Calculated properties

## MgAu2ZnGa (P3m1, #156)
optB88-vdW results
remark: doubtful: it includes the strain energy of another functional's geometry
formation energy from the elements: -0.35 eV per atom

## SrCa3Zn2 (P4mm, #99)
GGA-PBEsol results
remark: without LO-TO splitting
ω_max(Γ): 173 1/cm

## D022 NbAl3 (I4/mmm), -0.5% uniaxial strain along [100]
r²SCAN results
mean atomic volume: 15.7 A^3/atom

## NbRu3 (P63/mmc, #194)
MS0 results
mean atomic volume: 14.4 A^3/atom